DFT results

We ran PET-OMat-S (machine-learned potential) on ZnRhSr [P-6m2] and found that its lowest optical phonon at the zone centre (negative if imaginary) is 97.63 cm⁻¹.
When PbAuAs [P3m1] is calculated with r²SCAN, the lowest optical phonon at the zone centre (negative if imaginary) is 46.30 cm⁻¹.
When Ni2TiSi2 [I4/mmm] is calculated with HSEsol, the lowest optical phonon at the zone centre (negative if imaginary) is 157.9 cm⁻¹.
When tetragonal zircon VBiO4 (+2.25% biaxial strain in the (001) plane, other dimensions held) is calculated with vdW-DF-cx, the lowest optical phonon at the zone centre (negative if imaginary) is 68.94 cm⁻¹.
When W3MoS4Te4 [P3m1] (-3% biaxial strain in the (0001) plane) is calculated with rVV10, the lowest optical phonon at the zone centre (negative if imaginary) is 14.88 cm⁻¹.
When ZnSe [P3m1] (+1% biaxial strain in the (0001) plane) is calculated with r²SCAN, the lowest optical phonon at the zone centre (negative if imaginary) is 26.26 cm⁻¹, the mean electronic relative permittivity is 6.367 and the long-wavelength refractive index (mean over directions) is 2.523. In the lab, unstrained ZnSe (F-43m) shows an electronic permittivity of 5.7 and a refractive index of 2.44 (at 2000 nm, 298 K).
We ran r2SCAN+D3(BJ) on ordered Cd0.25Hg0.25Zn0.5S [I-42m] and found that its lowest optical phonon at the zone centre (negative if imaginary) is 47.89 cm⁻¹, its mean electronic relative permittivity is 6.160 and its long-wavelength refractive index (mean over directions) is 2.482.
When PbSiGe6 [I-4] (+3% biaxial strain in the (001) plane) is calculated with PET-OMAD-S (machine-learned potential), the lowest optical phonon at the zone centre (negative if imaginary) is 54.99 cm⁻¹.
When NaBaSeF [P4/nmm] is calculated with r2SCAN+D3(BJ)-ATM, the lowest optical phonon at the zone centre (negative if imaginary) is 66.39 cm⁻¹, the mean electronic relative permittivity is 3.732 and the long-wavelength refractive index (mean over directions) is 1.932.
When PdInSn [F-43m] is calculated with PBEsol, the lowest optical phonon at the zone centre (negative if imaginary) is 129.0 cm⁻¹.
When Ni2CuAl [P4/mmm] is calculated with HSE03, the lowest optical phonon at the zone centre (negative if imaginary) is 168.2 cm⁻¹.
We ran PET-OMAD-S (machine-learned potential) on stannite Cu2CdGeSe4 [I-42m] (-3.6% biaxial strain in the (001) plane) and found that its lowest optical phonon at the zone centre (negative if imaginary) is 44.65 cm⁻¹.